Calculated properties

Within HSE06 hybrid DFT, a substitutional S impurity at the O site (SO) in m-O2Zr (charge +3, spin 1/2, on the O site with 3 Zr at a mean 2.09 Å, about C1 symmetry, nucleus: Zr with 6 O at 2.03 to 2.30 Å and 1 S at 2.98 Å, 2.98 Å from the atom with the most spin) (remark: this charge is never the stable one; the isotropic part lacks core polarization) is found to have a b(⁹¹Zr) (axial hf coupling, A∥ = a + 2b) of -3.44 MHz.

tetragonal (P42/nmc) HfO2 with Tb on 18.8% of the cation sites and compensating vacancies on 4.69% of the O sites (stress-free, one quasi-random Hf26Tb6O61 cell) was studied in HSE06 on r2SCAN+rVV10 geometries (remark: not checked against measurements; the polar phase is strongly distorted; the tetragonal cell is distorted, and is tetragonal only on average; nearer to cubic than to tetragonal; 4f levels left out), where its highest occupied electronic level measured from that of the polar Pca2_1 structure, with energies lined up at the anions equals 0.09 eV and its conduction-band offset relative to the polar Pca21 phase (anion-aligned) equals 0.12 eV.

the gas-phase addition Mo((CH3)3CN)2Cl2 + SiH4 → MoH(SiH3NC(CH3)3)((CH3)3CN)Cl2 was studied in ωB97X-D3(BJ), where its q_Hirshfeld(Mo) in the product equals 0.67 e and its q_Hirshfeld(Si) in the product equals 0.34 e.

Within r2SCAN+rVV10, the reaction SiCl3* + H* → SiCl2* + HCl(g) (elimination from an adsorbed fragment; the group's Cl leaves with the other site's H) at two bonded surface atoms (Ge-SiCl3 and Ge-H) on otherwise H-covered Ge(110) (1.36 nm² cell) (remark: not checked against measurements; a state with two lone dangling bonds may have a lower, spin-polarized form; other bonds change too) is found to have a reverse barrier from the adsorbed products of 0.33 eV.

Within r2SCAN meta-GGA, a Zn atom (bonded to 4 O; 3.75 Å from the defect) at interstitial H (charge -1; as H on metal; nearest metals In at 1.8 Å, Zn at 1.8 Å, Zn at 2.8 Å, Zn at 2.9 Å and Zn at 3.0 Å) in a-InZnO (In:Zn = 1:5) (remark: such values missed their lab check; a learned potential made the glass; usually not the lowest form at this charge) is found to have a ⁶⁷Zn C_Q of -20.6 MHz and an electric field gradient asymmetry parameter of 0.83.

SiH3 adsorbed on Si-terminated tetragonal MoSi2(112) precovered with 3.6 (Cp) per nm² (1.65 nm² cell) was studied in optB88-vdW//rev-vdW-DF2 (remark: the same calculation in rev-vdW-DF2 missed its lab check on clean surfaces; the layer rearranges into a higher form than its reference, and a lower one may exist; the search may have missed a lower arrangement of the layer), where its ΔEf [SiH4(g)/H2(g) reference] equals -0.16 eV.

Within GGA-PBEsol, Sr-W co-doped m-HfO2 (P21/c), 3.12 cat% Sr and 3.12 cat% W (stress-free, one quasi-random Hf30SrWO64 cell) is found to have a tr(ε^S)/3 (static, relative) of 19.1, an ε_min^S (static, smallest principal value) of 15.5, a middle principal static relative permittivity at fixed strain of 19.9 and a highest principal static k value at fixed strain of 21.9.

An O atom (neighbours Ga at 1.87 Å (which has 4 O), Ga at 1.88 Å (4 O), In at 2.07 Å (4 O)) in a-InGaZnO (In:Ga:Zn = 10:1:1) (defect-free, quenched sample 6, 1 eV broadening, energy scale calibrated to ZnO's measured peak) was studied in LAK with a full core hole on r2SCAN geometries (remark: such values missed their lab check; a learned potential made the glass), where its O K-edge onset energy (σ = 0.25 Mb) equals 532.30 eV, its O K-edge XAS intensity-weighted average energy (IWAE, 528–548 eV) equals 538.45 eV, its location of the 1st of 4 maxima in the O K-edge absorption cross-section equals 534.3 eV, its E_peak (O K-edge XAS, 2nd of 4 peaks) equals 535.8 eV, its energy of the 3rd of 4 peaks in the O K-edge XAS spectrum equals 538.5 eV and its E_peak (O K-edge XAS, peak 4 of 4) equals 546.9 eV.

Within HSE06 on r2SCAN geometries, an In atom (bonded to 6 O; 3.89 Å from the defect) at interstitial H (charge -1; as a hydroxyl; nearest metals In at 2.6 Å, In at 2.7 Å, In at 2.7 Å, In at 3.0 Å and In at 3.1 Å) in a-InZnO (In:Zn = 5:1) (remark: such values missed their lab check, which had only other elements; a learned potential made the glass; it may ionize in a larger cell; metals trap two of the electrons, and in HSE06 such forms are almost never as stable as charge +1; includes a lasting rearrangement of the glass) is found to have a ¹¹⁵In quadrupole coupling C_Q (eQV_zz/h) of 149 MHz.

An ordered monolayer of the thiol C12H10S (R-SH → RS* + ½ H2, R = biphenyl-4-yl) on adsorbate-free Rh(111) surface (3.22 molecules per nm², 1 per cell) was studied in BEEF-vdW on rev-vdW-DF2 geometries (remark: this kind of calculation missed its lab check; such changes were mostly too negative), where its work function shift relative to the uncoated surface equals -1.34 eV.

The reaction Ti* + 2 GaCl3(g) → [2 Ga in Ti's place, with 2 Cl adsorbed]* + TiCl4(g) at a top Ti atom (originally bonded to 5 O) on bare TiO2 anatase (101) (1.55 nm² cell) was studied in r2SCAN+rVV10 (remark: not checked against measurements), where its ΔE of the conversion reaction equals -1.35 eV.

The N–N complex (N_i–N_i) in 2H-AlN (charge -1, spin 1/2, about C1 symmetry, nucleus: Al with 4 N at 1.82 to 1.90 Å, 4.18 Å from the atom with the most spin) was studied in HSE06 hybrid DFT (remark: the isotropic part lacks core polarization), where its a_iso(²⁷Al) equals 6.71 MHz and its b(²⁷Al) = (A∥ − A_iso)/2 equals 1.65 MHz.